Calculated properties

Formula & Space group & System & Functional & Remark & Substitutional energy [eV] \\
\hline
KClF6 & R-3 & S substituting for Cl, 1 in 4 & DFT-PBEsol & doubtful: the cell's symmetry or starting geometry may have kept it from a lower structure & -5.29 \\